{"compound": "NiAg2Mn2O6", "space_group": "R-3", "method": "DFT-PBEsol", "remark": "not the ground state; doubtful", "electron band mass [m0]": 4.24}
{"compound": "monoclinic benzene (C6H6)", "space_group": "P21/c", "system": "at 1 GPa", "method": "r²SCAN+D3(BJ)", "electron band mass [m0]": 1.23}
{"compound": "C4H11NO2", "space_group": "P21/c", "system": "at 4.5 GPa", "method": "rVV10", "remark": "doubtful: two programs disagree under rVV10", "electron band mass [m0]": 1.20}
{"compound": "CaSnC2O6", "space_group": "R-3", "system": "(0001) biaxial strain, ε = +1.5%", "method": "DFT-HSE06", "remark": "doubtful", "electron band mass [m0]": 1.17}
{"compound": "AlBiO3", "space_group": "C2/m", "system": "(001) biaxial strain, ε = -1%", "method": "DFT-r2SCAN", "electron band mass [m0]": 0.72}
{"compound": "MgSnSeTe", "space_group": "P63mc", "system": "with the lattice vectors of CdSnSeTe", "method": "vdW-DF", "electron band mass [m0]": 0.38}
{"compound": "Ca2TiO4", "space_group": "I4/mmm", "method": "AM05", "remark": "doubtful", "electron band mass [m0]": 0.57}
{"compound": "Cs3Tl2GaO6", "space_group": "C2/m", "system": "(010) biaxial strain, ε = -0.75%", "method": "HLE16", "electron band mass [m0]": 0.42}
{"compound": "BaGa2B2O7", "space_group": "Cmcm", "method": "DFT (LDA)", "electron band mass [m0]": 0.43}
{"compound": "AuScO2", "space_group": "R-3m", "system": "with the lattice vectors of AgScO2", "method": "DFT-r2SCAN", "electron band mass [m0]": 0.60}
{"compound": "WMo3S6Se2", "space_group": "Imm2", "system": "under +5.4% shear between [001] and [100]", "method": "r²SCAN+D3(BJ)", "electron band mass [m0]": 0.62}
{"compound": "C6H2Br2N2O", "space_group": "P212121", "system": "at 1 GPa", "method": "rVV10", "electron band mass [m0]": 3.72}